DFT results

Crystal, Space group, Method, Formation energy per atom [eV atom⁻¹]
Nb4CoPt3Ge4, "Pm, no. 6", MACE-MPA-0 (machine-learned potential), -0.6
Cd3Hg2STe4, "R3m, no. 160", vdW-DF-C09, -0.3